crystal, case, theory, remark, "O K-edge XANES onset shift (same atom, with defect minus without) [eV]", O K-edge XAS centroid shift vs. the same atom in the defect-free structure [eV]
low-density a-InGaZnO4 model with ρ = 5.53 g·cm⁻³, "O atom (neighbours Zn at 1.96 Å (which has 4 O), Zn at 2.14 Å (4 O), In at 2.14 Å (6 O), In at 2.21 Å (3 O); 2.95 Å from the defect) at an O vacancy (charge 0; the missing O was bonded to 2 In and 1 Zn; nearest metals In at 1.6 Å, In at 1.9 Å, Zn at 3.4 Å, Zn at 3.4 Å and Zn at 3.5 Å)", LAK with a full core hole on r2SCAN geometries, such values missed their lab check; a learned potential made the glass, 0.01, -0.28
amorphous InGaZnO_x (In/Ga/Zn molar ratio 2/3/1), "O atom (neighbours Zn at 1.96 Å (which has 4 O), In at 2.11 Å (5 O), In at 2.23 Å (6 O), In at 2.46 Å (5 O); 2.14 Å from the defect) at an O vacancy (charge +2; the missing O was bonded to 2 In and 1 Ga; nearest metals In at 1.7 Å, Ga at 2.1 Å, In at 2.5 Å, Ga at 2.8 Å and Zn at 3.0 Å)", LAK with a full core hole on r2SCAN geometries, such values missed their lab check; a learned potential made the glass; includes a lasting rearrangement of the glass, -0.06, -0.38
amorphous In-Ga-Zn oxide (In:Ga:Zn = 1:4:1), "O atom (neighbours Ga at 1.87 Å (which has 4 O), Ga at 1.92 Å (4 O), Ga at 2.12 Å (5 O); 3.95 Å from the defect) at an O vacancy (charge +2; the missing O was bonded to 1 In and 2 Ga; nearest metals Ga at 2.4 Å, In at 2.5 Å, Ga at 2.9 Å, Ga at 2.9 Å and Ga at 3.3 Å)", r2SCAN with a full core hole, such values missed their lab check; a learned potential made the glass, -0.69, -0.26
amorphous indium-zinc oxide (1:2 In:Zn), "O atom (of a hydroxyl; neighbours Zn at 2.04 Å (which has 4 O), In at 2.16 Å (6 O), Zn at 2.20 Å (5 O); H at 0.974 Å; 0.97 Å from the defect) at interstitial H (charge +1; as a hydroxyl; nearest metals Zn at 2.4 Å, Zn at 2.5 Å, Zn at 2.5 Å, In at 2.6 Å and Zn at 2.6 Å)", r2SCAN with half a core hole, such values missed their lab check; a learned potential made the glass, 2.43, 1.45
amorphous In-Ga-Zn oxide (In:Ga:Zn = 1:3:2), "O atom (of a hydroxyl; neighbours In at 2.09 Å (which has 5 O), In at 2.16 Å (6 O); H at 0.986 Å; 0.99 Å from the defect) at interstitial H (charge +1; as a hydroxyl; nearest metals Ga at 2.4 Å, In at 2.5 Å, In at 2.5 Å, Zn at 2.7 Å and Ga at 2.9 Å)", r2SCAN with half a core hole, such values missed their lab check; a learned potential made the glass, 2.36, 1.96
amorphous indium-zinc oxide (1:5 In:Zn), "O atom (of a hydroxyl; neighbours Zn at 1.98 Å (which has 4 O), Zn at 2.00 Å (4 O), Zn at 2.13 Å (4 O); H at 0.968 Å; 0.97 Å from the defect) at interstitial H (charge +1; as a hydroxyl; nearest metals Zn at 2.5 Å, Zn at 2.5 Å, Zn at 2.6 Å, Zn at 2.7 Å and Zn at 2.8 Å)", r2SCAN with half a core hole, such values missed their lab check; a learned potential made the glass; includes a lasting rearrangement of the glass, 1.84, 1.65
amorphous indium-gallium oxide (1:5 In:Ga), "O atom (neighbours Ga at 1.81 Å (which has 4 O), Ga at 1.92 Å (3 O), In at 2.12 Å (5 O); 2.17 Å from the defect) at an O vacancy (charge 0; the missing O was bonded to 4 Ga; nearest metals Ga at 1.3 Å, Ga at 1.6 Å, Ga at 2.3 Å, Ga at 2.3 Å and Ga at 3.4 Å)", LAK with a full core hole on r2SCAN geometries, such values missed their lab check; a learned potential made the glass, -0.10, -0.67